DFT results

With HSE06 on r2SCAN geometries, we obtain for an O atom (bonded to 1 In, 1 Ga and 1 Zn; 3.46 Å from the defect) at an O vacancy holding one H (charge +1; as H on metal; the missing O was bonded to 2 In and 1 Zn; nearest metals Zn at 1.9 Å, In at 2.1 Å, In at 2.3 Å, Ga at 3.2 Å and Ga at 3.3 Å) in a-InGaZnO4 (cooling rate 270 K/ps) (remark: such values missed their lab check; a learned potential made the glass) a NQCC C_Q for ¹⁷O of 4.59 MHz.

With r²SCAN, we obtain for an O atom (bonded to 2 In and 2 Zn at 1.97 to 2.15 Å) in a-InZnO (In:Zn = 1:1) (quenched sample no. 4, free of defects) (remark: such values missed their lab check; a learned potential made the glass; the sign means little, as η is near 1) a NQCC C_Q for ¹⁷O of 3.08 MHz and an asymmetry parameter η of the electric field gradient tensor of 0.95.